First-principles data

Formula  System  Functional  Remark  Defect-induced initial-state O 1s core-level shift for one atom 5.0 Å from the defect center [eV]
HfO<sub>2</sub> on In<sub>2</sub>O<sub>3</sub> (both amorphous)  O vacancy with 2 N in place of 2 O beside it (charge +6; 0.7 Å into the amorphous In2O3 from the interface; nearest its centre are O at 1.1 Å, Hf at 1.2 Å and N at 2.1 Å) in a stack  PBEsol on HSE06 geometries  atoms' shifts narrowly missed their lab check; one small model of the interface; includes a wider rearrangement of the stack; an unsure alignment; atoms move off their sites; the defect has rebonded away from its first site  0.15